Calculated properties

HSE06 on r2SCAN geometries gives an In atom (neighbours O at 2.04, 2.10, 2.11 and 2.19 Å; H at 1.85 Å; nearest metal Zn at 2.91 Å; 1.85 Å from the defect) at interstitial H (charge 0; as H on metal; nearest metals Zn at 1.7 Å, In at 1.8 Å, Zn at 2.7 Å, Ga at 3.3 Å and In at 3.4 Å) in amorphous In-Ga-Zn-O (In:Ga:Zn = 1:1:2) (remark: a learned potential made the glass; the structure isn't a minimum in HSE06; this form is never the stable one in HSE06) a local s spin magnetization inside the PAW sphere of -0.008 electrons, a spin-up minus spin-down p occupancy of the atom's PAW sphere of 0.010 electrons and a net spin of d character in the atom's projector augmented-wave sphere of 0.018 electrons.